* reaction Ru(cyclo[C(CHCH3)CHCHCHCH])(EtCp)* → Ru(EtCp)* + cyclo[C(CHCH3)CHCHCHCH]* on Al-terminated RuAl(100): r²SCAN+rVV10//rev-vdW-DF2 (remark: the same calculation in rev-vdW-DF2 missed its lab check; a bond is so stretched that an adsorbate may be little more than its pieces) activation barrier from the adsorbed reactant 0.21 eV
* the aqueous cleavage of the Si-N bond of SiF3-NH2 (a cluster model of silicon nitride) by OH⁻, 3 further explicit waters, etchant at 1 mol/L, associative path: DLPNO-CCSD(T)/CBS//B3LYP-D4 plus ωB97M-V/SMD solvation (remark: this method missed its lab check) Gibbs energy of the reactant complex relative to the separated reactants (25 °C) 36.0 kJ/mol, Gibbs energy of the first transition state relative to the separated reactants (Si-O forms, 25 °C) 43.1 kJ/mol, Gibbs energy of the first intermediate relative to the separated reactants (adduct, 25 °C) 19.6 kJ/mol, Gibbs energy of the second intermediate relative to the separated reactants (adduct, 25 °C) -63.8 kJ/mol, Gibbs energy of the third transition state relative to the separated reactants (H transfer, 25 °C) -23.3 kJ/mol, Gibbs energy of the third intermediate relative to the separated reactants (adduct, 25 °C) -39.8 kJ/mol
* bare α-Al2O3 (0001) substrate, surface Al atom (bonded to 3 O, and to C of the adsorbate; 0.5 Å above the adsorbate-free surface's top heavy atom; one of 2 alike) beside intact adsorbed MgCp2, coverage = 0.73/nm2: HSE06 ΔSCF on r²SCAN+rVV10 geometries (remark: its lab check passed, but had no case like this; partly dissociated, with a bond stretched by over 18%; its calibration, in a metal, may not carry over) core-level Al 2p3/2 binding energy (from the vacuum level of the adsorbate-free surface, calibrated to one measured line) 78.00 eV
* the reaction cyclo[C(CHCH3)CCHCHCH]* + O* → cyclo[C(CHCH2)CCHCHCH]* + OH* on Ru(10-15): rev-vdW-DF2 C-H distance in the transition state (breaking bond) 1.41 Å, H-O distance in the transition state (forming bond) 1.32 Å, magnitude of the transition state's imaginary frequency (rigid slab) 1444 cm-1, net Bader charge on the adsorbate in the transition state -1.51 e, zero-point correction to the forward barrier -0.12 eV
* H-precovered 4H-SiC(000-1) surface with bilayer steps, bare only where the reaction needs open sites, reaction PH3(g) → PH2* + H* (dissociative adsorption; PH2 goes to the Si atom and H to the C atom) at an atom of a step's edge and a top atom bonded to it (bare Si and bare C), lateral cell area of 2.62 nm²: HSE06-D3(BJ)//r²SCAN+rVV10 (remark: not checked against measurements) adsorption energy before reaction (negative if bound) -1.00 eV, reaction energy (from the separated reactants to the product) -3.12 eV
* tetragonal BaTiO3 (space group P4mm, No. 99), C-on-Ba substitution: DD-RSH-CAM (remark: the perfect host is probably unstable at 0 K; a further charge may be stable) highest stable charge 2 e, lowest stable charge 0.00 e
* dissociation of Mo(NH3)F4* into MoF4* and NH3* on Mo/N-terminated β-Mo2N(001): r²SCAN+rVV10//rev-vdW-DF2 (remark: this method puts whole depositions too far uphill; may include the slab's own magnetism; the program warned about an electronic state) reaction energy (each species adsorbed separately) 0.00 eV
* GeAsSe (space group Pnna, No. 52), Mo interstitial: DD-RSH-CAM (remark: this charge state isn't settled) distance from the Mo atom to its nearest neighbour, Se (charge +3) 2.57 Å, distance from the Mo atom to its nearest neighbour, Ge (charge +2) 2.59 Å, distance from the Mo atom to its nearest neighbour, Ge (charge +1) 2.45 Å, distance from the Mo atom to its nearest neighbour, Ge (charge 0) 2.47 Å, distance from the Mo atom to its nearest neighbour, Ge (charge -1) 2.44 Å, distance from the Mo atom to its nearest neighbour, Ge (charge -2) 2.49 Å
* indium zinc oxide (amorphous, 1 In per 3 Zn), Zn atom (bonded to 4 O; 3.46 Å from the defect) at an O vacancy holding one H (charge +1; as H on metal; the missing O was bonded to 1 In and 3 Zn; nearest metals Zn at 2.0 Å, Zn at 2.0 Å, In at 2.4 Å, Zn at 2.4 Å and Zn at 3.2 Å): HSE06 on r²SCAN geometries (remark: such values missed their lab check; a learned potential made the glass) quadrupole coupling C_Q of ⁶⁷Zn 41.6 MHz
* aqueous Si-O scission with F⁻ as the etching species (Si(OH)3-OSiH3 cluster for SiO2), 6 extra explicit H2O, [etchant] = 1 M, associative pathway: LC-ωPBE-D3(BJ)/SMD//B3LYP-D4 (remark: this method missed its lab check; the change with temperature is unreliable) log10 of the Eyring rate per bond in s⁻¹ (80 °C, 1 mol/L of etchant) 1.3
* HfRh3 (space group Pm-3m, No. 221): r²SCAN + Boltzmann transport with electron-phonon scattering (remark: this method missed its lab check on Hall coefficients for a constant mean free path) ordinary weak-field Hall coefficient at 295 K (negative if electron-like) 2.61 ×10⁻¹⁰ m³/C, phonon-limited Hall mobility at 295 K 23 cm²/(V s)
* Si-I, complex formed by the Fe interstitial and substitutional Sn, charge +1, spin 3/2, about C2v symmetry, nucleus: Fe with 9 Si at 2.42 to 2.79 Å and 1 Sn at 2.76 Å, part of the defect and with the most spin: PBEsol on HSE06 geometries (remark: transition-metal guests' couplings missed their lab check; the orbital term is left out, and may be large) isotropic ⁵⁷Fe hyperfine coupling a -10.7 MHz, axial ⁵⁷Fe hyperfine coupling b (A∥ = a + 2b) -1.08 MHz
* Ta (space group Im-3m, No. 229), sheared along [001] on (110), cell otherwise free to relax: DFT (r2SCAN) distance between the Ta-Ta neighbours that the load stretches most (at 0% shear strain) 2.860 Å, distance between the Ta-Ta neighbours that the load stretches most (at 1.4% shear strain) 2.879 Å, distance between the Ta-Ta neighbours that the load stretches most (at 3.5% shear strain) 2.907 Å, distance between the Ta-Ta neighbours that the load stretches most (at 7% shear strain) 2.953 Å, distance between the Ta-Ta neighbours that the load stretches most (at 10.5% shear strain) 3.000 Å, distance between the Ta-Ta neighbours that the load stretches most (at 14% shear strain) 3.058 Å
* pristine TiN(100) compared to amorphous Si3N4 bearing NH2 (4.3 nm⁻²) and NH (4.3 nm⁻²), initial uptake of bis(cyclopentadienyl)ruthenium after the inhibitor butanal (100 Pa; a layer with a one-molecule gap in each cell wherever it stays), precursor partial pressure 10 Pa: transition-state theory on r²SCAN+rVV10 (no better than guessing on published processes) (remark: this method missed its lab check on sticking probabilities; first steps on ideal surfaces, not a film's selectivity; one patch of a glass that a learned potential made; the limits are for a further step that takes 1 s or no time; the slab has a lower form; this approach missed its lab check on selectivity; uptake on TiN(100) is rough) lower limit of log10 of the uptake rate on TiN(100) over that on Si3N4 (150 °C) -12.4, lower limit of log10 of the uptake rate on TiN(100) over that on Si3N4 (250 °C) -9.9, lower limit of log10 of the uptake rate on TiN(100) over that on Si3N4 (350 °C) -9.5, upper limit of log10 of the uptake rate on TiN(100) over that on Si3N4 (150 °C) -11.3, upper limit of log10 of the uptake rate on TiN(100) over that on Si3N4 (250 °C) -8.9, upper limit of log10 of the uptake rate on TiN(100) over that on Si3N4 (350 °C) -7.3
* gaseous Cu(acac)(OH2), name: (acetylacetonato)(aqua)copper: B2GP-PLYP-D3(BJ)//ωB97X-D3(BJ) (remark: not checked against measurements; the double hybrid and the other functionals disagree) vertical ionization energy 8.14 eV
* dissociative electron capture by gaseous SiFBrI2 to give SiBrI2⁻ and atomic fluorine: CCSD(T)//ωB97X-D3(BJ) (remark: not checked against measurements) thermochemical threshold energy at 0 K 3.05 eV
* (101)-oriented α-cristobalite SiO2 with a single-silanol surface concentration of 4.9 × 10¹⁴ cm⁻², C atom (in C8H21HfN2; bonded to 2 H, N and C; C-N 1.46 Å, C-C 1.53 Å; one of 3 alike) of the adsorbed product of the step O-Hf(NEt2)3* → O-HfH(NEt2)2* + EtN=CHMe (earlier: Hf(NEt2)4 binds at O-H and loses NEt2 as HNEt2), coverage = 0.61/nm2: r²SCAN on r²SCAN+rVV10 geometries (remark: the product may have lower forms) Bader charge of C (ground state) 0.39 e, Bader charge of C (with the core hole, counting its charge) -0.73 e, adsorbate's gain of Bader electrons with the core hole (which overstates the charge transfer) 0.08, range of the initial-state C 1s shifts over the like atoms (highest less lowest) 0.14 eV
* GaN (space group P63mc), wurtzite structure, in uniaxial strain normal to (10-10), lateral lattice held: DFT (r2SCAN) strain energy (at 16.2% tensile strain) 263.4 meV/atom, strain energy (at 18% tensile strain) 310.7 meV/atom, strain energy (at 21% tensile strain) 379.3 meV/atom
* aminated (001) surface of monoclinic HfO2 with 3.8 bridging NH2 and 3.8 bridging OH groups per nm², surface O atom (bonded to 2 Hf, and to Hf of the adsorbate; accepting an H bond from O; 0.4 Å below the adsorbate-free surface's top heavy atom) beside the adsorbed product of the step N-H* + Hf(NMe2)4 → N-Hf(NMe2)3* + HNMe2, coverage = 0.95/nm2: r²SCAN on r²SCAN+rVV10 geometries (remark: the surface is metastable, as it has a lower form; the product may have lower forms) Bader charge of O (ground state) -1.31 e, Bader charge of O (with the core hole, counting its charge) -0.80 e
* aqueous conversion of [Ge(H2SiO4)(OH)4]²⁻ (trigonal bipyramidal, singlet, ligand bound by 1 O, protonated at O ×2) to [GeO(H2SiO4)(OH)2]²⁻ (tetrahedral, singlet, ligand bound by 1 O, protonated at O ×2), balanced by liquid water; ligand, in any protonation state: silicate: ωB97M-V/SMD//B3LYP-D4 with no outer waters (remark: not checked against measurements) standard Gibbs energy change at 25 °C 10.7 kJ/mol
* clean gold (111) surface, ordered monolayer of the phosphonic acid C18H39O3P (R-PO(OH)2 → RPO3H* + ½ H2, R = octadecyl), coverage 3.43 molecules nm⁻², 1 per surface cell: optB88-vdW on rev-vdW-DF2 geometries (remark: not checked against measurements; without the herringbone reconstruction) reaction energy per molecule (from the uncoated surface and the gas, negative if favourable) -2.57 eV
* diamond (C), substitutional S, +1 charge state with 1 unpaired e⁻, excluding scattering by free carriers: PBEsol (partly with r²SCAN force constants) + T-matrix and Boltzmann transport (remark: the same calculation in r2SCAN missed its lab check on dopants that give free carriers; leaves out scattering by the defect's spin or reorientation; from a small supercell, whose images affect the defect strongly; the force constants are rough) lattice thermal conductivity at 300 K (1e17 defects/cm³) 2290 W/(m K), lattice thermal conductivity at 300 K (1e18 defects/cm³) 2100 W/(m K), lattice thermal conductivity at 300 K (1e19 defects/cm³) 1380 W/(m K), lattice thermal conductivity at 300 K (1e20 defects/cm³) 529 W/(m K)
* InGaZnO4 (space group P2/m, No. 10), N-on-O substitution, Ga and Zn ordered in rows, charge +1, spin 1, on the O site with 2 Ga and 2 Zn at a mean 1.99 Å, about Cs symmetry, nucleus: In with 6 O at 2.15 to 2.25 Å, 3.12 Å from the atom with the most spin: PBEsol on HSE06 geometries (remark: this charge is never the stable one; the isotropic part lacks core polarization) isotropic ¹¹⁵In hyperfine coupling a -23.5 MHz, axial ¹¹⁵In hyperfine coupling b (A∥ = a + 2b) -0.05 MHz
* thermal ALD of PtSi on Si-terminated PtSi(011) (axes b < a < c) from Pt(CH3)2(CO)2, then SiH4, doses: 10 Pa for 2 s then 100 Pa for 10 s, with 5 s purges: a mean-field microkinetic model on RPBE//rev-vdW-DF2 (worse than guessing on published processes) (remark: this model missed its lab check; growth from the precursor alone may be false; the model has no sink for the precursor's carbon, so any that stays limits growth; saturation is unsure, as dense layers rebuild the surface; no growth of PtSi, with solid C favoured; that may be false, as this functional puts deposition too far uphill; not yet steady) net Pt growth per cycle (300 °C) 0.058 atoms/nm², net Si growth per cycle (300 °C) 0.058 atoms/nm²
* gas-phase protolysis Ni(CH2CHCH2)Cp + HCOOH → Ni(CH2CHCH2)(HCOO) + CpH: r²SCAN-D4//ωB97X-D3(BJ) (remark: the same calculation in ωB97M-V missed its lab check on transition metals' reaction enthalpies) reaction enthalpy at 298 K 40.1 kJ/mol
* wurtzite-structure AlN with 16.7% of its cation sites occupied by Gd, (0001) film, +2% epitaxial strain, one Al40Gd8N48 SQS supercell, single-domain state: DFT-PBEsol (remark: not checked against measurements) piezoelectric constant e33 2.13 C/m², piezoelectric constant e31 -0.64 C/m², piezoelectric constant e15 -0.27 C/m², piezoelectric constant e31,f of a clamped film -1.59 C/m²
* In-Ga-Zn oxide (amorphous, 2:1:2 metal atomic ratio), Zn atom (bonded to 3 O; to 4 O without the defect; 1.67 Å from the defect) at an O vacancy (charge 0; the missing O was bonded to 1 In, 1 Ga and 1 Zn; nearest metals Zn at 1.7 Å, In at 1.8 Å, Ga at 2.4 Å, Zn at 2.9 Å and In at 3.2 Å): DFT (r2SCAN) (remark: such values missed their lab check; a learned potential made the glass) quadrupole coupling C_Q of ⁶⁷Zn -12.5 MHz, field-gradient asymmetry η 0.42
* dissociation of adsorbed cyclo[CH(SiI2)CHCHCHCH] into adsorbed Cp and adsorbed SiI2 on Si-terminated C54-TiSi2(111): RPBE//rev-vdW-DF2 activation barrier from the adsorbed reactant 0.53 eV
* Ge_Ta in a-Ta2N, averaged over sites: DFT (r2SCAN) (remark: a learned potential made the glass) Bader charge of Ge -0.36 e, Bader volume of Ge 17.1 Å³, magnetic moment of Ge 0.0 μB, distance from Ge to its nearest atom 2.23 Å
* the gas-phase reaction GeH4 + H2S → GeH3(SH) + H2: ωB97M-V//PBE0-D3(BJ) (remark: not checked against measurements) reaction enthalpy at 298 K -21.9 kJ/mol, Gibbs energy of reaction at 298 K and 1 bar -20 kJ/mol, Gibbs energy of reaction at 500 K and 1 bar -20 kJ/mol, Gibbs energy of reaction at 700 K and 1 bar -21 kJ/mol
* gaseous TaCl3(NEtMe), name: trichloro(ethylmethylamido)tantalum: B2GP-PLYP-D3(BJ)//ωB97X-D3(BJ) (remark: not checked against measurements; a ground state's spin is unsure) adiabatic electron affinity 0.97 eV, anion vertical detachment energy 1.55 eV
* wurtzite-structure Al0.67Sc0.33N with 25% of its cation sites occupied by Ga, fully relaxed Al20Sc16Ga12N48 supercell, one special quasi-random structure: DFT-PBEsol (remark: the same calculation in r2SCAN+rVV10 missed its lab check) optical permittivity perpendicular to c 5.70, optical permittivity along c 5.98